CsGeF$_{3}$ (P2$_{1}$/m); DFT-PBEsol; bulk modulus 14 GPa
In$_{6}$N$_{5}$As (P31m); PET-OMat-S (machine-learned potential); bulk modulus 101 GPa
Al$_{5}$As$_{3}$Se$_{3}$ (Pmm2); PET-MAD-S 1.6 (machine-learned potential); bulk modulus 49 GPa
VRh$_{7}$ (Fm$\bar{3}$m); GFN1-xTB (tight binding); bulk modulus 195 GPa
Ag$_{2}$CdO$_{4}$ (I4$_{1}$/a); PET-OMat-S+D3(BJ) (machine-learned potential); bulk modulus 112 GPa
TiZr2S6 (C2/m); rVV10; bulk modulus 40 GPa
ordered Ge$_{0.2}$Si$_{0.8}$ (C2/m); DFT-r2SCAN; bulk modulus 92 GPa
BeZnS$_{2}$ (Pmn2$_{1}$); SevenNet-l3i5 (machine-learned potential); bulk modulus 79 GPa
AlB2-type ScZn$_{2}$; DFT-PBEsol; bulk modulus 87 GPa
MgHgZn2Se4 (P3m1); DFT-PBEsol; bulk modulus 55 GPa
Ni2GeSi (Pmc21); MACE-MPA-0 (machine-learned potential); bulk modulus 148 GPa
HfZr$_{2}$Ti$_{3}$N$_{6}$ (C2/m); DFT-PBEsol (remark: doubtful: it relaxed to a cell whose proportions differ from the given one's by over 8%); bulk modulus 278 GPa
AlGeP (P3m1); PET-MAD-S 1.6 (machine-learned potential); bulk modulus 75 GPa
Ga$_{2}$Al$_{2}$PSb$_{3}$ (Fmm2); revPBE0+SOC; bulk modulus 60 GPa
W$_{4}$Se$_{5}$STe$_{2}$ (Cm); rVV10; bulk modulus 48 GPa
In$_{4}$GaP$_{4}$As (Imm2); GFN1-xTB (tight binding); bulk modulus 67 GPa
trigonal Mo₃IrRuAl₃ (P3m1, No. 156); DFT-PBEsol; bulk modulus 210 GPa
NaIrS2 (P-3m1); DFT-PBEsol; bulk modulus 79 GPa
Bi$_{2}$Sb$_{2}$S$_{3}$Se$_{3}$ (R3m); PET-OMAD-S+D3(BJ) (machine-learned potential); bulk modulus 43 GPa
Ta4Nb2C5N (Cm); DFT-PBEsol; bulk modulus 309 GPa
TiAuCl$_{6}$ (P$\bar{1}$); rVV10; bulk modulus 27 GPa
ordered Ta$_{0.5}$Nb$_{1.5}$Sn (Amm2); PET-OMat-S (machine-learned potential); bulk modulus 151 GPa
YCoIrGe$_{2}$ (I$\bar{4}$m2); PET-OMat-S (machine-learned potential); bulk modulus 135 GPa
HgBe$_{3}$S$_{2}$Se$_{2}$ (Pmm2); DFT-PBEsol; bulk modulus 78 GPa